When TiLi4S4 in I-42m is calculated with PBEsol (remark: without LO-TO splitting), the highest phonon wavenumber at q = 0 (without LO–TO splitting) is 499 cm-1.

When WMoAgCs3O8 in P3m1 (in the unit cell of Cs3NaMoWO8) is calculated with PBEsol (remark: without LO-TO splitting), the highest phonon wavenumber at q = 0 (without LO–TO splitting) is 918 cm-1.

When Ta6O in C2/m (under 20 GPa) is calculated with PBEsol (remark: without LO-TO splitting), the highest phonon wavenumber at q = 0 (without LO–TO splitting) is 726 cm-1.

When In3TiN4 in Pm is calculated with r2SCAN (remark: without LO-TO splitting), the highest phonon wavenumber at q = 0 (without LO–TO splitting) is 589 cm-1.

We ran r2SCAN on WCaF6 in Fm-3m (remark: without LO-TO splitting) and found that its highest phonon wavenumber at q = 0 (without LO–TO splitting) is 662 cm-1.

When chalcopyrite copper gallium ditelluride (under uniaxial strain of -1.5% in the [110] direction) is calculated with r2SCAN (remark: without LO-TO splitting), the highest phonon wavenumber at q = 0 (without LO–TO splitting) is 208 cm-1.

We ran r2SCAN+rVV10 on Pt2Hf2Se7Te in P3m1 (under 4 GPa) (remark: without LO-TO splitting) and found that its highest phonon wavenumber at q = 0 (without LO–TO splitting) is 236 cm-1.

When Al2Sr3Se6 in I4/mmm is calculated with PBEsol (remark: without LO-TO splitting), the highest phonon wavenumber at q = 0 (without LO–TO splitting) is 395 cm-1.

When PdPtBr6 in R-3 (on the lattice of NiPtBr6) is calculated with PBEsol (remark: doubtful: a missing or small moment may come from starting with too little spin, or none; without LO-TO splitting), the highest phonon wavenumber at q = 0 (without LO–TO splitting) is 218 cm-1.

We ran HSE06 on MnP-type tungsten monophosphide (remark: without LO-TO splitting) and found that its highest phonon wavenumber at q = 0 (without LO–TO splitting) is 439 cm-1.

When Al2Ru in Fddd ((100) in-plane biaxial strain of -0.5%) is calculated with r2SCAN (remark: without LO-TO splitting), the highest phonon wavenumber at q = 0 (without LO–TO splitting) is 481 cm-1.

When lead metatantalate (PbTa2O6) in P4/mmm is calculated with PBEsol (remark: without LO-TO splitting), the highest phonon wavenumber at q = 0 (without LO–TO splitting) is 881 cm-1.

When WY6O12 in R-3 is calculated with r2SCAN (remark: without LO-TO splitting), the highest phonon wavenumber at q = 0 (without LO–TO splitting) is 797 cm-1.

We ran PBEsol on Co8N in Fm-3m (+3% shear deformation between [001] and [110]) (remark: without LO-TO splitting) and found that its highest phonon wavenumber at q = 0 (without LO–TO splitting) is 616 cm-1.

When copper chromium diselenide (CuCrSe2) in R3m is calculated with HSE06 (remark: without LO-TO splitting), the highest phonon wavenumber at q = 0 (without LO–TO splitting) is 300 cm-1.

When Ni2CuFe3Ge2 in Fmmm is calculated with r2SCAN (remark: doubtful; without LO-TO splitting), the highest phonon wavenumber at q = 0 (without LO–TO splitting) is 293 cm-1.

When Ga3InP2Sb2 in Pm (-4.5% strain along [100], no Poisson relaxation) is calculated with PBEsol (remark: without LO-TO splitting), the highest phonon wavenumber at q = 0 (without LO–TO splitting) is 362 cm-1.

When NbTaHfC3 in I4mm is calculated with SevenNet-l3i5 (machine-learned potential) (remark: without LO-TO splitting), the highest phonon wavenumber at q = 0 (without LO–TO splitting) is 654 cm-1.

When Ga2AlB2Sb5 in R3m is calculated with PET-OMat-S (machine-learned potential) (remark: without LO-TO splitting), the highest phonon wavenumber at q = 0 (without LO–TO splitting) is 553 cm-1.

We ran HSE06 on Al5In2Sb4As3 in R3m (remark: without LO-TO splitting) and found that its highest phonon wavenumber at q = 0 (without LO–TO splitting) is 372 cm-1.

We ran PBEsol on Mo2V in P-3m1 (remark: without LO-TO splitting) and found that its highest phonon wavenumber at q = 0 (without LO–TO splitting) is 263 cm-1.

We ran r2SCAN+rVV10 on SnAs2Se4 in R-3m (remark: without LO-TO splitting) and found that its highest phonon wavenumber at q = 0 (without LO–TO splitting) is 229 cm-1.

When NiCoHfSi2 in I-4m2 is calculated with HSE06 (remark: without LO-TO splitting), the highest phonon wavenumber at q = 0 (without LO–TO splitting) is 504 cm-1.

We ran r2SCAN on Tl4HgCd3Cl4 in I-42m ((001) in-plane biaxial strain of +1.2%) (remark: without LO-TO splitting) and found that its highest phonon wavenumber at q = 0 (without LO–TO splitting) is 111 cm-1.